DFT results

amorphous indium gallium zinc oxide with an atomic ratio of In:Ga:Zn = 3:1:1, In atom (bonded to 5 O; 3.90 Å from the defect) at interstitial H (charge -1; as H on metal; nearest metals Zn at 1.6 Å, In at 1.9 Å, In at 3.0 Å, In at 3.4 Å and In at 3.5 Å) by DFT-r2SCAN (remark: not checked against measurements; a learned potential made the glass; usually not the lowest form at this charge; without the cell's charged background, about 0.2 eV higher per unit of positive charge; with the core hole its sign may differ) => initial-state In 1s binding-energy shift (relative to its element's mean in the defect-free film) -0.30 eV, initial-state In 1s binding-energy shift (relative to the same atom without the defect) -0.32 eV
non-crystalline In-Ga oxide of metal composition In:Ga = 1:2, In atom (with a share of the trapped electrons; neighbours O at 2.14, 2.23, 2.25 and 2.30 Å; nearest metal Ga at 2.77 Å; 2.23 Å from the defect) at an O vacancy holding one H (charge -1; as H on metal; the missing O was bonded to 3 Ga; nearest metals Ga at 1.6 Å, In at 2.2 Å, Ga at 2.3 Å, Ga at 2.9 Å and Ga at 3.4 Å) by DFT-r2SCAN (remark: not checked against measurements; a learned potential made the glass; metals trap two of the electrons, and in HSE06 such forms are almost never as stable as charge +1; without the cell's charged background, about 0.2 eV higher per unit of positive charge; with the core hole its sign may differ) => initial-state In 1s binding-energy shift (relative to its element's mean in the defect-free film) 0.02 eV, initial-state In 1s binding-energy shift (relative to the same atom without the defect) -0.51 eV
amorphous indium gallium zinc oxide with an atomic ratio of In:Ga:Zn = 5:1:3, In atom (bonded to 6 O; 3.94 Å from the defect) at an O vacancy with one H 3.0 Å away (charge -1; as H on metal; the missing O was bonded to 1 Ga and 2 Zn; the metals nearest to the vacant site are Ga at 1.6 Å, Zn at 1.7 Å, Zn at 2.0 Å, Zn at 3.0 Å and Zn at 3.2 Å) by DFT-r2SCAN (remark: not checked against measurements; a learned potential made the glass; it may ionize in a larger cell; metals trap two of the electrons, and in HSE06 such forms are almost never as stable as charge +1; without the cell's charged background, about 0.2 eV higher per unit of positive charge; with the core hole its sign may differ) => initial-state In 1s binding-energy shift (relative to its element's mean in the defect-free film) 0.29 eV, initial-state In 1s binding-energy shift (relative to the same atom without the defect) -0.05 eV
amorphous indium gallium zinc oxide with an atomic ratio of In:Ga:Zn = 3:2:1, In atom (bonded to 6 O; 3.85 Å from the defect) at an O vacancy holding two H (charge 0; as two H on metals; the missing O was bonded to 3 In and 1 Ga; nearest metals In at 2.1 Å, Ga at 2.2 Å, In at 2.4 Å, In at 2.4 Å and Ga at 3.7 Å) by DFT-r2SCAN (remark: not checked against measurements; a learned potential made the glass; with the core hole its sign may differ) => initial-state In 1s binding-energy shift (relative to its element's mean in the defect-free film) -0.06 eV, initial-state In 1s binding-energy shift (relative to the same atom without the defect) -0.06 eV
non-crystalline In-Zn oxide of metal composition In:Zn = 5:1, In atom (bonded to 6 O; to 5 O without the defect; 2.92 Å from the defect) at interstitial H (charge -1; as a hydroxyl; nearest metals In at 2.6 Å, In at 2.6 Å, In at 2.7 Å, Zn at 2.9 Å and In at 2.9 Å) by DFT-r2SCAN (remark: not checked against measurements; a learned potential made the glass; it may ionize in a larger cell; metals trap two of the electrons, and in HSE06 such forms are almost never as stable as charge +1; includes a lasting rearrangement of the glass; without the cell's charged background, about 0.2 eV higher per unit of positive charge; with the core hole its sign may differ) => initial-state In 1s binding-energy shift (relative to its element's mean in the defect-free film) 0.60 eV, initial-state In 1s binding-energy shift (relative to the same atom without the defect) 0.08 eV
non-crystalline In-Ga oxide of metal composition In:Ga = 1:5, In atom (with a share of the trapped electrons; neighbours O at 2.12, 2.14, 2.17 and 2.29 Å; nearest metal Ga at 2.66 Å; 1.8 Å from the defect) at an O vacancy (charge 0; the missing O was bonded to 1 In and 2 Ga; nearest metals Ga at 1.5 Å, In at 1.8 Å, Ga at 2.3 Å, Ga at 3.2 Å and Ga at 3.4 Å) by DFT-r2SCAN (remark: not checked against measurements; a learned potential made the glass; with the core hole its sign may differ) => initial-state In 1s binding-energy shift (relative to its element's mean in the defect-free film) 0.25 eV, initial-state In 1s binding-energy shift (relative to the same atom without the defect) 0.20 eV
non-crystalline In-Ga oxide of metal composition In:Ga = 2:1, In atom (bonded to 6 O; 3.36 Å from the defect) at an O vacancy (charge +2; the missing O was bonded to 2 In and 1 Ga; nearest metals Ga at 2.6 Å, In at 2.6 Å, In at 2.8 Å, In at 3.2 Å and In at 3.4 Å) by DFT-r2SCAN (remark: not checked against measurements; a learned potential made the glass; includes a lasting rearrangement of the glass; without the cell's charged background, about 0.2 eV higher per unit of positive charge; with the core hole its sign may differ) => initial-state In 1s binding-energy shift (relative to its element's mean in the defect-free film) 0.14 eV, initial-state In 1s binding-energy shift (relative to the same atom without the defect) -0.07 eV
amorphous indium gallium zinc oxide with an atomic ratio of In:Ga:Zn = 1:4:1, In atom (neighbours O at 2.04, 2.15, 2.18 and 2.18 Å; H at 1.80 Å; nearest metal Zn at 2.85 Å; 1.8 Å from the defect) at interstitial H (charge -1; as H on metal; nearest metals In at 1.8 Å, Ga at 2.2 Å, Ga at 2.5 Å, Ga at 2.7 Å and In at 2.8 Å) by DFT-r2SCAN (remark: not checked against measurements; a learned potential made the glass; usually not the lowest form at this charge; includes a lasting rearrangement of the glass; without the cell's charged background, about 0.2 eV higher per unit of positive charge; with the core hole its sign may differ) => initial-state In 1s binding-energy shift (relative to its element's mean in the defect-free film) -0.32 eV, initial-state In 1s binding-energy shift (relative to the same atom without the defect) 0.03 eV
amorphous indium gallium zinc oxide with an atomic ratio of In:Ga:Zn = 2:1:3, In atom (bonded to 6 O; 3.25 Å from the defect) at interstitial H (charge -1; as H on metal; nearest metals Zn at 1.7 Å, Zn at 1.7 Å, Zn at 2.5 Å, Zn at 2.7 Å and In at 3.0 Å) by DFT-r2SCAN (remark: not checked against measurements; a learned potential made the glass; usually not the lowest form at this charge; includes a lasting rearrangement of the glass; without the cell's charged background, about 0.2 eV higher per unit of positive charge; with the core hole its sign may differ) => initial-state In 1s binding-energy shift (relative to its element's mean in the defect-free film) -0.04 eV, initial-state In 1s binding-energy shift (relative to the same atom without the defect) 0.19 eV
amorphous indium gallium zinc oxide with an atomic ratio of In:Ga:Zn = 2:1:2, In atom (bonded to 5 O; to 6 O without the defect; 2.71 Å from the defect) at an O vacancy (charge +2; the missing O was bonded to 2 In, 1 Ga and 1 Zn; nearest metals Ga at 2.1 Å, Zn at 2.4 Å, In at 2.4 Å, In at 2.7 Å and Ga at 3.0 Å) by DFT-r2SCAN (remark: not checked against measurements; a learned potential made the glass; includes a lasting rearrangement of the glass; without the cell's charged background, about 0.2 eV higher per unit of positive charge; with the core hole its sign may differ) => initial-state In 1s binding-energy shift (relative to its element's mean in the defect-free film) 0.52 eV, initial-state In 1s binding-energy shift (relative to the same atom without the defect) 0.04 eV
amorphous indium gallium zinc oxide with an atomic ratio of In:Ga:Zn = 4:1:1, In atom (bonded to 6 O; 3.59 Å from the defect) at an O vacancy holding one H (charge -1; as H on metal; the missing O was bonded to 3 In and 1 Zn; nearest metals In at 1.9 Å, Zn at 2.2 Å, In at 2.3 Å, In at 2.5 Å and Ga at 3.2 Å) by DFT-r2SCAN (remark: not checked against measurements; a learned potential made the glass; it may ionize in a larger cell; metals trap two of the electrons, and in HSE06 such forms are almost never as stable as charge +1; without the cell's charged background, about 0.2 eV higher per unit of positive charge; with the core hole its sign may differ) => initial-state In 1s binding-energy shift (relative to its element's mean in the defect-free film) -0.65 eV, initial-state In 1s binding-energy shift (relative to the same atom without the defect) -0.06 eV
non-crystalline In-Zn oxide of metal composition In:Zn = 1:2, In atom (bonded to 5 O; to 6 O without the defect; 2.55 Å from the defect) at an O vacancy with one H 3.9 Å away (charge -1; as H on metal; the missing O was bonded to 1 In and 3 Zn; the metals nearest to the vacant site are In at 1.7 Å, Zn at 1.8 Å, In at 2.4 Å, In at 2.5 Å and Zn at 3.2 Å) by DFT-r2SCAN (remark: not checked against measurements; a learned potential made the glass; it may ionize in a larger cell; metals trap two of the electrons, and in HSE06 such forms are almost never as stable as charge +1; includes a lasting rearrangement of the glass; without the cell's charged background, about 0.2 eV higher per unit of positive charge; with the core hole its sign may differ) => initial-state In 1s binding-energy shift (relative to its element's mean in the defect-free film) 0.69 eV, initial-state In 1s binding-energy shift (relative to the same atom without the defect) 0.25 eV
amorphous In-Ga oxide (In:Ga = 1:1), In atom (bonded to 6 O and 1 H; to 6 O without the defect; 2.30 Å from the defect) at interstitial H (charge -1; as H on metal; nearest metals Ga at 1.8 Å, In at 2.1 Å, In at 2.3 Å, In at 3.0 Å and Ga at 3.3 Å) by DFT-r2SCAN (remark: not checked against measurements; a learned potential made the glass; usually not the lowest form at this charge; without the cell's charged background, about 0.2 eV higher per unit of positive charge; with the core hole its sign may differ) => initial-state In 1s binding-energy shift (relative to its element's mean in the defect-free film) 0.22 eV, initial-state In 1s binding-energy shift (relative to the same atom without the defect) 0.09 eV
amorphous In-Ga-Zn oxide (In:Ga:Zn = 10:1:1), In atom (bonded to 5 O; 3.59 Å from the defect) at an O vacancy (charge +2; the missing O was bonded to 4 In; nearest metals In at 2.1 Å, In at 2.4 Å, In at 2.4 Å, In at 2.7 Å and In at 3.6 Å) by DFT-r2SCAN (remark: not checked against measurements; a learned potential made the glass; without the cell's charged background, about 0.2 eV higher per unit of positive charge; with the core hole its sign may differ) => initial-state In 1s binding-energy shift (relative to its element's mean in the defect-free film) 0.19 eV, initial-state In 1s binding-energy shift (relative to the same atom without the defect) 0.28 eV
non-crystalline In₂O₃, In atom (bonded to 5 O; 3.57 Å from the defect) at interstitial H (charge -1; as a hydroxyl; nearest metals In at 2.5 Å, In at 2.6 Å, In at 2.8 Å, In at 2.9 Å and In at 3.0 Å) by DFT-r2SCAN (remark: not checked against measurements; a learned potential made the glass; it may ionize in a larger cell; metals trap two of the electrons, and in HSE06 such forms are almost never as stable as charge +1; includes a lasting rearrangement of the glass; without the cell's charged background, about 0.2 eV higher per unit of positive charge; with the core hole its sign may differ) => initial-state In 1s binding-energy shift (relative to its element's mean in the defect-free film) 0.25 eV, initial-state In 1s binding-energy shift (relative to the same atom without the defect) 0.07 eV
non-crystalline In-Zn oxide of metal composition In:Zn = 1:3, In atom (bonded to 5 O; 2.78 Å from the defect) at interstitial H (charge -1; as a hydroxyl; nearest metals Zn at 2.3 Å, Zn at 2.4 Å, Zn at 2.5 Å, Zn at 2.5 Å and Zn at 2.5 Å) by DFT-r2SCAN (remark: not checked against measurements; a learned potential made the glass; it may ionize in a larger cell; metals trap two of the electrons, and in HSE06 such forms are almost never as stable as charge +1; without the cell's charged background, about 0.2 eV higher per unit of positive charge; with the core hole its sign may differ) => initial-state In 1s binding-energy shift (relative to its element's mean in the defect-free film) 0.22 eV, initial-state In 1s binding-energy shift (relative to the same atom without the defect) 0.08 eV
amorphous In-Ga-Zn oxide (In:Ga:Zn = 5:1:6), In atom (with a share of the trapped electrons; neighbours O at 2.09, 2.25 and 2.32 Å; H at 2.21 Å; nearest metal In at 2.88 Å; 1.92 Å from the defect) at an O vacancy with one H 2.5 Å away (charge -1; as H on metal; the missing O was bonded to 3 In; the metals nearest to the vacant site are In at 1.9 Å, In at 2.2 Å, In at 2.4 Å, In at 2.5 Å and Ga at 3.6 Å) by DFT-r2SCAN (remark: not checked against measurements; a learned potential made the glass; it may ionize in a larger cell; metals trap two of the electrons, and in HSE06 such forms are almost never as stable as charge +1; includes a lasting rearrangement of the glass; without the cell's charged background, about 0.2 eV higher per unit of positive charge; with the core hole its sign may differ) => initial-state In 1s binding-energy shift (relative to its element's mean in the defect-free film) 0.59 eV, initial-state In 1s binding-energy shift (relative to the same atom without the defect) 0.68 eV
amorphous indium gallium zinc oxide with an atomic ratio of In:Ga:Zn = 2:1:1, In atom (bonded to 6 O; 3.62 Å from the defect) at an O vacancy (charge 0; the missing O was bonded to 1 In and 2 Ga; nearest metals In at 1.6 Å, Ga at 1.7 Å, Ga at 2.2 Å, Zn at 3.4 Å and Zn at 3.5 Å) by DFT-r2SCAN (remark: not checked against measurements; a learned potential made the glass; with the core hole its sign may differ) => initial-state In 1s binding-energy shift (relative to its element's mean in the defect-free film) 0.30 eV, initial-state In 1s binding-energy shift (relative to the same atom without the defect) 0.03 eV
non-crystalline In-Zn oxide of metal composition In:Zn = 1:5, In atom (with a share of the trapped electrons; neighbours O at 2.13, 2.17 and 2.35 Å; nearest metal Zn at 2.64 Å; 2.64 Å from the defect) at interstitial H (charge -1; as a hydroxyl; nearest metals Zn at 2.2 Å, Zn at 2.3 Å, Zn at 2.4 Å, Zn at 2.4 Å and Zn at 2.5 Å) by DFT-r2SCAN (remark: not checked against measurements; a learned potential made the glass; metals trap two of the electrons, and in HSE06 such forms are almost never as stable as charge +1; includes a lasting rearrangement of the glass; without the cell's charged background, about 0.2 eV higher per unit of positive charge; with the core hole its sign may differ) => initial-state In 1s binding-energy shift (relative to its element's mean in the defect-free film) 0.59 eV, initial-state In 1s binding-energy shift (relative to the same atom without the defect) 0.38 eV
amorphous indium gallium zinc oxide with an atomic ratio of In:Ga:Zn = 2:3:1, In atom (bonded to 6 O; 3.84 Å from the defect) at an O vacancy with one H 2.9 Å away (charge -1; as H on metal; the missing O was bonded to 2 In and 2 Ga; the metals nearest to the vacant site are Zn at 0.9 Å, In at 2.2 Å, In at 2.4 Å, Ga at 2.6 Å and Zn at 3.4 Å) by DFT-r2SCAN (remark: not checked against measurements; a learned potential made the glass; metals trap two of the electrons, and in HSE06 such forms are almost never as stable as charge +1; without the cell's charged background, about 0.2 eV higher per unit of positive charge; with the core hole its sign may differ) => initial-state In 1s binding-energy shift (relative to its element's mean in the defect-free film) -0.14 eV, initial-state In 1s binding-energy shift (relative to the same atom without the defect) 0.04 eV
non-crystalline In-Zn oxide of metal composition In:Zn = 2:1, In atom (bonded to 5 O; 3.81 Å from the defect) at interstitial H (charge -1; as H on metal; nearest metals Zn at 1.6 Å, Zn at 1.8 Å, Zn at 2.9 Å, In at 2.9 Å and In at 3.1 Å) by DFT-r2SCAN (remark: not checked against measurements; a learned potential made the glass; usually not the lowest form at this charge; without the cell's charged background, about 0.2 eV higher per unit of positive charge; with the core hole its sign may differ) => initial-state In 1s binding-energy shift (relative to its element's mean in the defect-free film) 0.20 eV, initial-state In 1s binding-energy shift (relative to the same atom without the defect) 0.06 eV
amorphous indium gallium zinc oxide with an atomic ratio of In:Ga:Zn = 1:3:6, In atom (bonded to 6 O; 3.09 Å from the defect) at an O vacancy (charge +2; the missing O was bonded to 2 Ga and 1 Zn; nearest metals Ga at 1.8 Å, Zn at 1.9 Å, Ga at 2.7 Å, In at 3.1 Å and Zn at 3.1 Å) by DFT-r2SCAN (remark: not checked against measurements; a learned potential made the glass; without the cell's charged background, about 0.2 eV higher per unit of positive charge; with the core hole its sign may differ) => initial-state In 1s binding-energy shift (relative to its element's mean in the defect-free film) -0.06 eV, initial-state In 1s binding-energy shift (relative to the same atom without the defect) -0.23 eV
non-crystalline InGaZnO₄, In atom (bonded to 6 O; 3.69 Å from the defect) at an O vacancy with one H 2.6 Å away (charge -1; as H on metal; the missing O was bonded to 1 In, 1 Ga and 1 Zn; the metals nearest to the vacant site are In at 1.5 Å, Ga at 1.6 Å, Ga at 2.6 Å, Ga at 3.5 Å and Ga at 3.6 Å) by DFT-r2SCAN (remark: not checked against measurements; a learned potential made the glass; the structure isn't a minimum in HSE06; metals trap two of the electrons, and in HSE06 such forms are almost never as stable as charge +1; without the cell's charged background, about 0.2 eV higher per unit of positive charge; with the core hole its sign may differ) => initial-state In 1s binding-energy shift (relative to its element's mean in the defect-free film) -0.14 eV, initial-state In 1s binding-energy shift (relative to the same atom without the defect) -0.04 eV
amorphous indium gallium zinc oxide with an atomic ratio of In:Ga:Zn = 1:1:4, In atom (bonded to 5 O; 2.74 Å from the defect) at an O vacancy holding two H (charge +2; as one H on metal and a hydroxyl; the missing O was bonded to 1 In, 1 Ga and 2 Zn; nearest metals Ga at 1.9 Å, Zn at 2.0 Å, In at 2.6 Å, Ga at 3.3 Å and Zn at 3.5 Å) by DFT-r2SCAN (remark: not checked against measurements; a learned potential made the glass; the structure isn't a minimum in HSE06; without the cell's charged background, about 0.2 eV higher per unit of positive charge; with the core hole its sign may differ) => initial-state In 1s binding-energy shift (relative to its element's mean in the defect-free film) 0.60 eV, initial-state In 1s binding-energy shift (relative to the same atom without the defect) 0.56 eV